## the reaction HF* → F* + H* on Ru(0001) precovered with 3.9 CO per nm², 1.02 nm² cell
harmonic transition-state theory on optB88-vdW//rev-vdW-DF2 results
remark: the same calculation in rev-vdW-DF2 missed its lab check on clean surfaces' barriers; any barrier to entering the layer is left out
log10 of the unblocked reaction probability per gas-surface encounter at 300 °C (no blocking by the layer): -2.5

## the reaction MoCl4* → MoCl3* + Cl* on Mo(110) precovered with 10.7 H per nm², 1.12 nm² cell
harmonic transition-state theory on r2SCAN+rVV10//rev-vdW-DF2 results
remark: the same calculation in rev-vdW-DF2 missed its lab check on clean surfaces' barriers; may be too fast, as any rise to the separated fragments isn't counted
log10 of the unblocked reaction probability per gas-surface encounter at 300 °C (no blocking by the layer): 0.0

## the reaction Rh(CH2CHCH2)3* → Rh(CH2CHCH2)2* + CH2CHCH2* on Rh(111) precovered with 3.8 NH per nm², 1.57 nm² cell
harmonic transition-state theory on rev-vdW-DF2 results
remark: this method missed its lab check on clean surfaces' barriers; any barrier to entering the layer is left out; only an estimate, as no saddle converged; may be too fast, as any rise to the separated fragments isn't counted
log10 of the unblocked reaction probability per gas-surface encounter at 300 °C (no blocking by the layer): -0.2

## (CH3)2NNH2* → N(CH3)2* + NH2* on Ir(111) precovered with 9.7 F atoms/nm², simulation cell of 1.03 nm² in the surface plane
harmonic transition-state theory on rev-vdW-DF2 results
remark: this method missed its lab check on clean surfaces' barriers; the barrier may be too low, as DFT didn't follow the whole path; any barrier to entering the layer is left out
log10 of the unblocked reaction probability per gas-surface encounter at 300 °C (no blocking by the layer): 0.0

## dissociation of SiH$_2$I$_2$* into SiH$_2$I* and I* on the Si-terminated (112) surface of tetragonal MoSi$_2$ precovered with 16.9 Si/nm², lateral cell area: 1.24 nm²
harmonic transition-state theory on optB88-vdW//rev-vdW-DF2 results
remark: the same calculation in rev-vdW-DF2 missed its lab check on clean surfaces' barriers; the layer has a lower arrangement that the search missed; the surface itself rearranges; counts from the reactant's rearranged layer
log10 of the reaction probability per incident gas molecule at 300 °C: -0.3